{"formula": "isolated Ti⁰–In⁰ atom pair", "case": "lowest state identified, spin-unrestricted SCF", "xc": "scalar-relativistic ωB97M-V", "remark": "unlike r2SCAN's", "net number of unpaired electrons at 0.6 Å": 1, "net number of unpaired electrons at 1.1 Å": 3, "net number of unpaired electrons at 1.5 Å": 1, "net number of unpaired electrons at 1.6 Å": 1, "net number of unpaired electrons at 2.4 Å": 3}
{"formula": "monoclinic HfO2", "sg": "P2_1/c", "case": "(Al_{Hf}–N_{O}) defect complex, charge +3, spin 1/2, on the O site with 3 Hf at a mean 2.08 Å, about C1 symmetry, nucleus: N with 2 O at 1.30 to 1.35 Å, 1 Al at 1.92 Å and 1 Hf at 2.84 Å, part of the defect and with the most spin", "xc": "DFT-HSE06", "p-orbital spin population in the atom's PAW sphere [electrons]": 0.403}
{"formula": "bare (0001) surface of α-Al2O3", "case": "ordered monolayer of the carboxylic acid C19H38O2 (R-COOH → RCOO* + H*, R = octadecyl, H* on a surface anion), 5.11 molecules per square nanometre, with 1 in the computational cell", "xc": "rev-vdW-DF2", "remark": "this kind of calculation missed its lab check; such tilts were far too large", "off-normal tilt of the molecular chains [deg]": 26}
{"formula": "reaction of [Si(C2O4)(OH)4]²⁻ with C2H2O4 in water to give [Si(C2O4)2(OH)2]²⁻ plus 2 H2O", "case": "ligand, in any protonation state: oxalate", "xc": "LC-ωPBE-D3(BJ)/SMD//B3LYP-D4 with no outer waters", "remark": "not checked against measurements, and ωB97M-V/SMD's mean absolute error on binding constants is 8.1 log units", "logarithm of the equilibrium constant (log_10 K) at 25 °C": 19.8}
{"formula": "unmodified copper (111)", "case": "ordered monolayer of the thiol C6H6S (R-SH → RS* + ½ H2, R = phenyl), 3.64 molecules per square nanometre, with 1 in the computational cell", "xc": "rev-vdW-DF2", "remark": "this kind of calculation missed its lab check; without the metal adatoms that real thiolates bind", "monolayer thickness (top atom of the uncoated surface to top atom of the molecules, excluding H) [angstrom]": 5.1}
{"formula": "gaseous MoCp2H", "case": "name: bis(cyclopentadienyl)hydridomolybdenum", "xc": "r²SCAN-D4//ωB97X-D3(BJ)", "remark": "not checked against measurements", "vertical IP [eV]": 6.15, "adiabatic ionization energy [eV]": 6.00, "electron affinity at the fixed neutral geometry [eV]": 0.45, "adiabatic electron affinity EA_ad [eV]": 0.61, "vertical detachment energy of the anion [eV]": 0.65}
{"formula": "zincblende AlN with 12.5% Sc cation substitution", "case": "σ = 0, single SQS configuration, Al42Sc6N48", "xc": "r²SCAN+rVV10", "average volume per cation [Å^3]": 21.70}
{"formula": "indium zinc oxide (amorphous, 1 In per 1 Zn)", "case": "In atom (bonded to 5 O; to 6 O without the defect; 2.49 Å from the defect) at an O vacancy (charge +2; the missing O was bonded to 1 In and 3 Zn; nearest metals Zn at 2.3 Å, Zn at 2.3 Å, Zn at 2.5 Å, In at 2.5 Å and Zn at 3.0 Å)", "xc": "DFT-r2SCAN", "remark": "such values missed their lab check, which had only other elements; a learned potential made the glass", "¹¹⁵In quadrupolar coupling constant C_Q [MHz]": -164, "EFG asymmetry parameter η": 0.68}
{"formula": "cyclo[CH(SiI2)CHCHCHCH]* → cyclo[CH(SiI)CHCHCHCH]* + I* on Si-terminated IrSi(011) (b < a < c)", "xc": "harmonic transition-state theory on RPBE//rev-vdW-DF2", "lg(k_fwd/s⁻¹) at 200 °C": 11.8, "lg(k_fwd/s⁻¹) at 300 °C": 11.9, "lg(k_fwd/s⁻¹) at 400 °C": 12.0, "300 °C reverse rate constant per site at unit coverages, log10(k/s⁻¹)": 9.3}
{"formula": "thermal ALD of Mo on Mo(110) from MoH2(EtCp)2, then O2, then NH3", "case": "doses: 10 Pa for 2 s then 100 Pa for 10 s then 100 Pa for 10 s, with 5 s purges", "xc": "a mean-field microkinetic model on optB88-vdW//rev-vdW-DF2 (worse than guessing on published processes)", "remark": "this model missed its lab check; the precursor already loosens a ligand as it lands; the model has no sink for the precursor's carbon, so any that stays limits growth; saturation is unsure, as dense layers rebuild the surface; self-limited growth, with solid MoO2 favoured", "net Mo atom uptake per ALD cycle at 400 °C [atoms/nm²]": 1.1}
{"formula": "atomic Ti on a single HfS2 sheet (1T polytype, isolated adatom)", "case": "no reaction with the surface", "xc": "r²SCAN+rVV10", "remark": "this method missed its lab check", "atomic binding energy to the surface, referenced to the atom in vacuum (positive if bound) [eV]": 4.15}
{"formula": "bulk InP (F-43m) in which 3.12% of the indium sites are occupied by carbon (impurity density 6.1×10²⁰ cm⁻³)", "case": "periodic array of neutral dopants, at the undoped r2SCAN+rVV10 lattice, site symmetry 3m, no spin-orbit coupling", "xc": "DFT-r2SCAN", "remark": "not checked against measurements; another form is close in energy, and other methods may prefer it", "spin magnetic moment per dopant atom [μB]": 1, "μ(C) [μB]": 0.33, "magnetic moment on the nearest neighbors of C [μB]": 0.02}